DFT results

DFT-PBE predicts that Si substituting for As in CaNi2As2 (I4/mmm) (1 in 10) has a length of lattice vector a of 4.093 Å, a c of 9.948 Å, a mean distance between the dopant and its 5 nearest neighbours of 2.315 Å and a ΔV/V (per-atom volumes) of -0.914 %.
DFT-PBEsol gives Ge incorporated on the Ga sublattice (site 2 of 2) in rhombohedral AlGa₂InO₆ (#146) (1 of 8 replaced) a length of lattice vector a of 5.090 Å, a c of 13.73 Å, a mean distance between the dopant and its 6 nearest neighbours of 1.945 Å and a ΔV/V (per-atom volumes) of 1.187 %.
DFT (r2SCAN) predicts that P substituting for S in Co3S4 (Fd-3m) (6.25% P) has a length of lattice vector a of 9.250 Å, a mean distance between the dopant and its 4 nearest neighbours of 2.213 Å and a ΔV/V (per-atom volumes) of -0.090 %.
DFT (r2SCAN) gives C incorporated on the N sublattice (site 2 of 4) in monoclinic AlN₆Sc₅ (#10) (1 of 12 replaced) a length of lattice vector a of 5.460 Å, a cell length b of 3.148 Å, a c of 7.736 Å, a mean distance between the dopant and its 6 nearest neighbours of 2.259 Å and a ΔV/V (per-atom volumes) of 1.025 %.
PBE+D3(BJ) gives trigonal Mo₃S₆Se₂W (#156) a length of lattice vector a of 3.181 Å and a c of 24.52 Å.
DFT-PBEsol gives O incorporated on the N sublattice (site 1 of 2) in beta-N₄Si₃ (x_O = 6.25%) a length of lattice vector a of 7.580 Å, a c of 2.967 Å, a mean distance between the dopant and its 3 nearest neighbours of 1.803 Å and a ΔV/V (per-atom volumes) of 0.658 %.
DFT (r2SCAN) predicts that Sc5InN6 (P2/m) has a length of lattice vector a of 5.543 Å, a cell length b of 3.205 Å and a c of 7.829 Å.
DFT (r2SCAN) predicts that Pb incorporated on the Al sublattice (next to 4 As) in orthorhombic ordered AlP₀.₂₅As₀.₇₅ (#25) (x_Pb = 25%) has a length of lattice vector a of 4.042 Å, a cell length b of 8.285 Å, a c of 5.850 Å, a mean distance between the dopant and its 4 nearest neighbours of 2.802 Å and a ΔV/V (per-atom volumes) of 10.13 %.
r2SCAN+D3(BJ) gives Bi incorporated on the Te sublattice (site 1 of 4) in orthorhombic GeTe₄Zr (#36) (1 of 24 replaced) a length of lattice vector a of 3.976 Å, a cell length b of 16.24 Å, a c of 11.08 Å, a mean distance between the dopant and its 3 nearest neighbours of 3.020 Å and a ΔV/V (per-atom volumes) of -0.538 %.
DFT-PBEsol gives trigonal HfN₃Ti₂ (#164) a length of lattice vector a of 3.059 Å and a c of 7.423 Å.
DFT (r2SCAN) predicts that Al incorporated on the Ni sublattice (site 3 of 3) in monoclinic Ni₃Pd₃Rb₄S₈ (#5) (1 of 6 replaced) has a length of lattice vector a of 5.884 Å, a cell length b of 27.55 Å, a c of 6.021 Å, a mean distance between the dopant and its 4 nearest neighbours of 2.292 Å and a ΔV/V (per-atom volumes) of 1.171 %.
DFT-PBEsol predicts that Fe substituting for Cr (next to 1 C) in Nb2Cr2CN (P4mm) (1 in 8) has a length of lattice vector a of 3.035 Å, a c of 7.204 Å, an average distance from the dopant site to its nearest neighbor of 1.932 Å and a ΔV/V (per-atom volumes) of -0.247 %.
DFT-PBEsol gives cubic ordered PbSe₀.₂₅S₀.₇₅ (#221) a length of lattice vector a of 5.961 Å.
DFT-PBE gives Ge11Si (P1) a length of lattice vector a of 4.054 Å, a cell length b of 7.045 Å and a c of 10.71 Å.
DFT (r2SCAN) predicts that Zn substituting for Ga in GaAl3As3Bi (R3m) (1 in 4) has a length of lattice vector a of 4.098 Å, a c of 40.96 Å, a mean distance between the dopant and its 4 nearest neighbours of 2.466 Å and a ΔV/V (per-atom volumes) of -0.555 %.
DFT-PBE gives Ga incorporated on the Pb sublattice in rhombohedral PbSe₂Sn (#166) (1 of 7 replaced) a length of lattice vector a of 4.322 Å, a c of 21.09 Å, a mean distance between the dopant and its 6 nearest neighbours of 3.010 Å and a ΔV/V (per-atom volumes) of -1.857 %.
DFT-PBEsol gives triclinic ordered Sn₀.₃₇₅Si₀.₆₂₅ (#1) a length of lattice vector a of 4.087 Å, a cell length b of 7.166 Å and a c of 7.209 Å.
DFT (r2SCAN) gives monoclinic CdO₆Si₂Sn (#15) a length of lattice vector a of 10.66 Å, a cell length b of 9.177 Å and a c of 5.441 Å.
DFT-PBE gives tetragonal ordered Sn₀.₀₆₂₅Ge₀.₀₆₂₅Si₀.₈₇₅ (#111) a length of lattice vector a of 5.567 Å and a c of 11.10 Å.
DFT (r2SCAN) gives Ga incorporated on the Ge sublattice (site 7 of 10) in trigonal Ge₅Si (#156) (x_Ga = 2.5%) a length of lattice vector a of 3.963 Å, a c of 19.65 Å, a mean distance between the dopant and its 4 nearest neighbours of 2.421 Å and a ΔV/V (per-atom volumes) of -0.066 %.
DFT-PBE predicts that orthorhombic MnTa (#65) has a length of lattice vector a of 3.180 Å, a cell length b of 4.586 Å, a c of 4.035 Å, a mass density of 13.31 g/cc, a mean NN distance of 2.569 Å and a minimum atomic pair distance r_min of 2.569 Å.
DFT (LDA) predicts that tetragonal Ag₂Na₂SSe (#99) has a length of lattice vector a of 4.063 Å, a c of 6.996 Å, a mass density of 5.360 g/cc, a mean NN distance of 2.717 Å and an average distance between S and its 9 nearest neighbours of 2.791 Å.
DFT-PBEsol predicts that C incorporated on the N sublattice (site 2 of 3) in monoclinic HfN₃TiZr (#5) (1 of 15 replaced) has a length of lattice vector a of 5.449 Å, a cell length b of 9.415 Å, a c of 3.140 Å, a mean distance between the dopant and its 6 nearest neighbours of 2.204 Å and a ΔV/V (per-atom volumes) of 0.525 %.
DFT (r2SCAN) predicts that Ga incorporated on the Ge sublattice (site 2 of 2) in monoclinic Ge₂PdPt₃Si₂ (#6) (x_Ga = 12.5%) has a length of lattice vector a of 5.689 Å, a cell length b of 3.619 Å, a c of 6.097 Å, a mean distance between the dopant and its 8 nearest neighbours of 2.654 Å and a ΔV/V (per-atom volumes) of -0.258 %.
DFT-PBE predicts that Co incorporated on the Mn sublattice in hexagonal B₂Mn (#191) (1 of 8 replaced) (remark: not the ground state) has a length of lattice vector a of 2.989 Å, a c of 2.910 Å, a mean distance between the dopant and its 12 nearest neighbours of 2.250 Å and a ΔV/V (per-atom volumes) of -0.471 %.
DFT-PBEsol predicts that Ga incorporated on the Si sublattice (site 1 of 2) in hexagonal Fe₃Mn₃Si₂ (#187) (x_Ga = 25%) has a length of lattice vector a of 4.996 Å, a c of 4.052 Å, a mean distance between the dopant and its 12 nearest neighbours of 2.517 Å and a ΔV/V (per-atom volumes) of 1.918 %.
DFT (r2SCAN) gives Pb substituting for Ti (site 2 of 2) in HfTi3N4 (Cmmm) (16.7% Pb) a length of lattice vector a of 6.275 Å, a cell length b of 8.907 Å, a c of 3.176 Å, a mean distance between the dopant and its 6 nearest neighbours of 2.336 Å and a ΔV/V (per-atom volumes) of 10.19 %.
DFT-PBE predicts that a (001) film of TaSi2 (about 9 Å thick) has a length of lattice vector a of 4.801 Å, a cell length b of 4.897 Å, a mean NN distance of 2.589 Å and a vertical height h between the lowest and highest atoms of 6.781 Å.
DFT-PBEsol predicts that Ga incorporated on the Ge sublattice (site 2 of 2) in triclinic BiGe₂Sb₃Te₈ (#1) (1 of 4 replaced) has a length of lattice vector a of 4.199 Å, a cell length b of 7.338 Å, a c of 13.44 Å, a mean distance between the dopant and its 6 nearest neighbours of 2.904 Å and a ΔV/V (per-atom volumes) of -0.729 %.
DFT-PBE predicts that C incorporated on the N sublattice (site 2 of 4) in monoclinic GeN₄Si₂ (#9) (1 of 16 replaced) has a length of lattice vector a of 6.601 Å, a cell length b of 9.385 Å, a c of 5.763 Å, a mean distance between the dopant and its 3 nearest neighbours of 1.862 Å and a ΔV/V (per-atom volumes) of 1.185 %.
DFT (r2SCAN) predicts that In incorporated on the Al sublattice (site 1 of 4) in monoclinic Al₈Mo₃ (#12) (1 of 24 replaced) has a length of lattice vector a of 9.228 Å, a cell length b of 3.640 Å, a c of 10.07 Å, a mean distance between the dopant and its 12 nearest neighbours of 2.825 Å and a ΔV/V (per-atom volumes) of 1.345 %.
DFT-PBE gives cubic OSZr (#198) a length of lattice vector a of 5.744 Å, a mass density of 4.882 g/cc, a mean NN distance of 2.260 Å and an average distance between S and its 11 nearest neighbours of 2.940 Å. Experimentally, it has a = 5.7 Å (cubic) and a density of 4.87 g/cm³ (cubic).